Computed values

PdCuAsO (P4/nmm, #129), (100)-oriented surface, slab thickness = 3.9 Å / DFT (r2SCAN) (remark: doubtful) / electronic DOS in a window of about ±0.2 eV centered on the Fermi energy: 0.277 states/eV per atom
Ti<sub>2</sub>Mo<sub>3</sub> (R-3m, #166) / hybrid DFT (HSE06) / electronic DOS in a window of about ±0.4 eV centered on the Fermi energy: 0.811 states/eV per atom
Sn<sub>4</sub>O<sub>3</sub>Se<sub>3</sub>Te<sub>2</sub> (Pm, #6) / rev-vdW-DF2 / computed E<sub>gap</sub>: 0.00 eV
Ti<sub>3</sub>VC<sub>2</sub>N<sub>2</sub> (Cm, #8), (010)-oriented surface, slab thickness = 5.9 Å / r²SCAN+D3(BJ)-ATM (remark: doubtful: it includes the strain energy of another functional's geometry) / surface energy γ: 3.46 J/m2